Calculated properties

We ran r2SCAN+rVV10 on a short-circuited V(001)/PbTiO3(001)/V(001) capacitor with a tetragonal P4mm film (16 cation planes thick, ending in TiO2 below and PbO above, bcc V strained to fit the film, abrupt single-domain model, polarized toward the top interface, at the interface that the polarization points toward) (remark: not checked against measurements; the electrode is strained by up to 7.9%) and found that its areal density of contacts between oxygen in the film and vanadium in the electrode is 6.6 per nm², its minimum distance between O in the film and V in the electrode is 1.98 angstrom, its mean interfacial bond length between film O and electrode V is 1.98 angstrom, its areal density of contacts between lead in the film and vanadium in the electrode is 33.2 per nm², its minimum distance between Pb in the film and V in the electrode is 2.66 angstrom and its mean interfacial bond length between film Pb and electrode V is 3.19 angstrom.
When a slab of Pca2_1 Hf0.5Zr0.5O2(111) in contact on both sides with the V face of short-circuited VN(111) electrodes (6 cation planes thick, ordered alloy, rock-salt VN strained to fit the film, abrupt single-domain model, polarization counted from cubic fluorite, at the interface that the polarization points toward) is calculated with r2SCAN+rVV10 (remark: not checked against measurements; the electrode is strained by up to 6.9%; an electrode reconstructed), the areal density of contacts between oxygen in the film and vanadium in the electrode is 19.9 per nm², the minimum distance between O in the film and V in the electrode is 1.97 angstrom, the mean interfacial bond length between film O and electrode V is 2.06 angstrom, the areal density of contacts between hafnium in the film and vanadium in the electrode is 15.5 per nm², the minimum distance between Hf in the film and V in the electrode is 2.72 angstrom and the mean interfacial bond length between film Hf and electrode V is 3.33 angstrom.